Task: estimate the r2SCAN+rVV10 result for a neutral Br monovacancy (VBr) in Sr₄AsTe₂Br [I4/mmm].
Answer: change of the net moment by a vacancy 1 μB

Q: What does r2SCAN give for RbBa4O4 [P4/nmm]?
A: The volume is 27 Å³ per atom.

Q: What does r2SCAN+rVV10 give for BeSr₂As₂ [P4₂/mcm]?
A: The net moment is 0.0 μB per atom.

Task: estimate the r2SCAN result for NaInTe [Pnma].
Answer: volume 32 Å³ per atom

Q: What does r2SCAN give for Sr11EuBi12Cu12S36 [Pm]?
A: The volume is 23 Å³ per atom.

Task: estimate the r2SCAN result for Tc₂MoWNb₂Ti [Pnma].
Answer: energy of formation -0.4 eV per atom

Task: estimate the HSE06 result for La2NiCl4 [P21/m].
Answer: calculated least direct gap 0.63 eV and calculated band gap with spin-orbit coupling 0.59 eV

Q: What does r2SCAN+D4 give for Bi₂Sc₃Br₂ [R3̄m]?
A: The shear modulus is 18 GPa and the Young's modulus is 44 GPa.